Q: What does HSE06 give for V4GaPb in P4/mmm?
A: The bulk modulus is 162 GPa.

Task: estimate the r2SCAN result for FH₂RbSr in #123.
Answer: mean electron mass 0.50 electron masses

Task: estimate the HSE06 result for PbRuTeO$_{6}$ in No. 149 (-2% equibiaxial strain in (0001)) (remark: without LO-TO splitting).
Answer: top optical phonon 690 cm⁻¹

Q: What does HSE06+D3 give for N in No. 20 (external pressure of 3 GPa)?
A: The lattice constant b is 5.621 Å, the density is 1.482 g/cm³ and the mean distance to the nearest neighbour is 1.101 Å.
Experimentally, N2 (solid, Pa-3) at ambient pressure has a density of 1.026 g/cm³ (solid at low temperature).